Simulation summary

At the r²SCAN+rVV10 level, S dopant on the N sublattice at the (10-10)-plane 180° domain wall in wurtzite AlN (inversion domain boundary of zigzag IDB* type, charge state +1, wall area per defect 93 Å²) shows a smallest S bond length, most stable domain-wall configuration of 2.20 Å, a Bader charge on S at the lowest-energy domain-wall site of -1.74 e, a shortest S bond length in the preferred domain of 2.20 Å and a Bader atomic charge of S in the domain where it is most stable of -1.74 e.
At the r²SCAN+rVV10 level, S impurity replacing O at the 180° DW on (010) in the polar o-phase (Pca2_1) of Hf0.5Zr0.5O2 (with the tetragonal pattern reversed and the polar layers in register, which is locally Pbca, cations ordered in planes that alternate along c, charge 0, defect at (0.25, 0.75, 0.25) of the non-polar parent's cell, 3-fold O site, one defect per 53 Å² of wall) shows a smallest S bond length, most stable domain-wall configuration of 2.36 Å, a Bader charge on S at the lowest-energy domain-wall site of -1.16 e, a shortest S bond length in the preferred domain of 2.36 Å and a Bader atomic charge of S in the domain where it is most stable of -1.16 e.